Computed values

Q: What does MS-PBEl give for a neutral Se vacancy in LaYSeS in R3m (28-atom cell)?
A: The electronic density of states near the Fermi level (within about 0.4 eV) is 0.475 states/eV per atom.

Q: What does PBEsol give for Hf4Zr4C4N in C2/m?
A: The mixing energy relative to Hf₈C₄N and Zr₈C₄N in the R3̄m structure is -0.967 meV per atom.

Task: estimate the PBEsol result for the strontium antimonide SrSb₂ in No. 11.
Answer: separation of the closest pair of atoms 2.941 Å

Task: estimate the LDA result for Bi substituting for Sn (next to 2 Ag and 5 Au) in Au7AgIn6Sn2 in Pmm2 (1 in 4).
Answer: electronic density of states near the Fermi level (within about 0.4 eV) 0.330 states/eV per atom